Q: What does transition-state theory on rev-vdW-DF2//r²SCAN+rVV10 give for the etch step (*O)2Si(OH)2 + H2O(g) + H2O(g) → (*O)Si(OH)3 + *OH + H2O(g) (H2O breaking the Si-O back bond, with a second H2O as the proton's relay) on (0001) face of alpha-quartz SiO<sub>2</sub> bearing 9.7 geminal silanols per square nanometer (1.44 nm² cell) (remark: r2SCAN+rVV10 missed its lab check on barriers)?
A: The log10 of the forward rate constant (s⁻¹) at 25 °C, starting from the adsorbed reactant is -22.1, the log10 of the forward rate constant (s⁻¹) at 250 °C, starting from the adsorbed reactant is -7.7 and the log10 of the forward rate constant (s⁻¹) at 600 °C, starting from the adsorbed reactant is 0.1.

Q: What does transition-state theory on rev-vdW-DF2//r²SCAN+rVV10 give for the reaction SiH2* → Si* + H2(g) (elimination from an adsorbed fragment; the group's H leaves with one of its own H atoms) bridging neighbouring atoms of two dimers in one row (Si and Si) on otherwise clean Si(001)-(2×1) surface (2.36 nm² cell) (remark: not checked against measurements; the reference surface relaxed to a lower form)?
A: The log10[k(400 °C)/s⁻¹] is 0.4, the log10[k(600 °C)/s⁻¹] is 3.4, the log10[k(800 °C)/s⁻¹] is 5.4 and the log10[k(1000 °C)/s⁻¹] is 6.7.

Q: What does transition-state theory on HSE06-D3(BJ)//r²SCAN+rVV10 give for the reaction SiH2Cl2(g) → SiH2Cl* + Cl* (dissociative adsorption; SiH2Cl goes to the Ge atom and Cl to the Si atom) at the two atoms of one dimer (bare Si and bare Ge) on Si<sub>0.5</sub>Ge<sub>0.5</sub>(001) 2×1 surface with spectator H adatoms away from the reaction site, its in-plane lattice fixed to that of Si (−2.0% strain) (2.36 nm² cell) (remark: r2SCAN+rVV10 missed its lab check on barriers; a barrierless path may exist; one random arrangement of the alloy)?
A: The base-10 logarithm of the rate constant (s⁻¹) at 800 °C, with the adsorbed state as the initial state is 10.9 and the base-10 logarithm of the rate constant (s⁻¹) at 1000 °C, with the adsorbed state as the initial state is 11.0.

Q: What does transition-state theory on rev-vdW-DF2//r²SCAN+rVV10 give for the reaction Si (adatom) + Ga (top layer) → Si (top layer) + Ga (adatom) (an adatom's exchange into the top layer) on clean GaAs (110) facet (1.35 nm² cell) (remark: not checked against measurements)?
A: The log10[k(400 °C)/s⁻¹] is 8.8, the log10[k(550 °C)/s⁻¹] is 9.6 and the log10[k(700 °C)/s⁻¹] is 10.1.

Q: What does transition-state theory on ωB97M-V//r²SCAN+rVV10 give for the reaction NH2* → NH* + H* (decomposition of an adsorbed fragment; the group's H moves to a surface C atom that is bonded to its site) at two bonded surface atoms (Si-NH2 and bare C) on otherwise H-covered 4H-SiC(11-20) (1.07 nm² cell) (remark: r2SCAN+rVV10 missed its lab check on barriers)?
A: The log10[k(1100 °C)/s⁻¹] is 4.6, the log10[k(1350 °C)/s⁻¹] is 5.8 and the log10[k(1600 °C)/s⁻¹] is 6.8.

Q: What does transition-state theory on HSE06-D3(BJ)//r²SCAN+rVV10 give for the reaction N-SiH2I* + NH3 → N-SiH2(NH2)* + HI (co-reactant's ligand exchange; following N-H* + SiH2I2 → N-SiH2I* + HI; the grafted Si is bonded to one NH of the surface) on beta-Si<sub>3</sub>N<sub>4</sub> (0001) surface, 6.0 NH<sub>2</sub>/nm² + 6.0 NH/nm² (1.50 nm² cell) (remark: r2SCAN+rVV10 missed its lab check on barriers; the products lie above the transition state)?
A: The base-10 logarithm of the rate constant (s⁻¹) at 300 °C, with the adsorbed state as the initial state is 7.5 and the base-10 logarithm of the rate constant (s⁻¹) at 400 °C, with the adsorbed state as the initial state is 8.1.

Q: What does transition-state theory on rev-vdW-DF2//r²SCAN+rVV10 give for the reaction Ru(chd)(CO)3 → Ru(chd)(CO)2* + CO (neutral ligand's displacement; chd = 1,3-cyclohexadiene) on α-phase Al<sub>2</sub>O<sub>3</sub>(0001) surface after hydroxylation, with an areal density of bridging OH of 15.3 nm⁻² (1.37 nm² cell) (remark: not checked against measurements; a higher saddle may lie on the way; a lower path may exist; the saddle may be that of another motion)?
A: The base-10 logarithm of the rate constant (s⁻¹) at 100 °C, with the adsorbed state as the initial state is -13.0, the base-10 logarithm of the rate constant (s⁻¹) at 200 °C, with the adsorbed state as the initial state is -7.3, the base-10 logarithm of the rate constant (s⁻¹) at 300 °C, with the adsorbed state as the initial state is -3.7 and the base-10 logarithm of the rate constant (s⁻¹) at 400 °C, with the adsorbed state as the initial state is -1.1.

Task: estimate the transition-state theory on ωB97M-V//r²SCAN+rVV10 result for the reaction NH3(g) → NH2* + H* (dissociative adsorption; NH2 goes to the Ga atom and H to the N atom) at two bonded surface atoms (bare Ga and bare N) on clean GaN(10-10), strained by −3.0% in its plane (1.24 nm² cell) (remark: r2SCAN+rVV10 missed its lab check on barriers).
Answer: base-10 logarithm of the rate constant (s⁻¹) at 700 °C, with the adsorbed state as the initial state 8.7, base-10 logarithm of the rate constant (s⁻¹) at 900 °C, with the adsorbed state as the initial state 9.5 and base-10 logarithm of the rate constant (s⁻¹) at 1100 °C, with the adsorbed state as the initial state 10.1

Q: What does transition-state theory on HSE06-D3(BJ)//r²SCAN+rVV10 give for the reaction SiH2Cl2(g) → SiH2Cl* + Cl* (dissociative adsorption) at the two atoms of one dimer (bare Ge and bare Ge) on Si<sub>0.75</sub>Ge<sub>0.25</sub>(001) 2×1 surface with spectator H adatoms away from the reaction site, its in-plane lattice fixed to that of Si (−1.0% strain) (2.36 nm² cell) (remark: r2SCAN+rVV10 missed its lab check on barriers; one random arrangement of the alloy)?
A: The base-10 logarithm of the rate constant (s⁻¹) at 800 °C, with the adsorbed state as the initial state is 10.3 and the base-10 logarithm of the rate constant (s⁻¹) at 1000 °C, with the adsorbed state as the initial state is 10.5.

Task: estimate the transition-state theory on r²SCAN+rVV10 result for the etch step *PtBr + *Br → PtBr2(g) (the Pt is an adatom, and takes Br from the terrace) on Pt(111) with 0.9×10¹⁴ Br/cm² on its terrace (1.07 nm² cell) (remark: not checked against measurements; a higher saddle may lie on the way; its electronic state is in doubt; the products lie above the transition state).
Answer: lg(k/s⁻¹) for passage over the barrier at 25 °C 8.9, lg(k/s⁻¹) for passage over the barrier at 250 °C 10.5 and lg(k/s⁻¹) for passage over the barrier at 600 °C 11.4

Q: What does transition-state theory on r²SCAN+rVV10 give for the reaction SiMe3* → SiMe2* + Me* (further dissociation; following SiMe3(NMe2) → SiMe3* + NMe2*; the grafted Si is bonded to three Ru of the surface) on unpassivated Ru(0001) surface (1.01 nm² cell) (remark: not checked against measurements)?
A: The log10[k(100 °C)/s⁻¹] is 10.3, the log10[k(200 °C)/s⁻¹] is 10.8, the log10[k(300 °C)/s⁻¹] is 11.1 and the log10[k(400 °C)/s⁻¹] is 11.3.

Task: estimate the transition-state theory on r²SCAN+rVV10 result for the reaction O-InMe(dmp)* + H2O → O-In(OH)(dmp)* + CH4 (co-reactant's ligand exchange; following O-H* + InMe2(dmp) → O-InMe(dmp)* + CH4; the grafted In is bonded to two O of the surface; dmp = 3-dimethylaminopropyl) on amorphous InGaZnO4 with 6.9 OH per nm² (1.16 nm² cell) (remark: this method missed its lab check on barriers; one patch of a glass that a learned potential made; the barrier may be largely the molecule's release from another site).
Answer: log_10 k(400 °C) for barrier crossing by the adsorbed reactant (k in s⁻¹) 3.2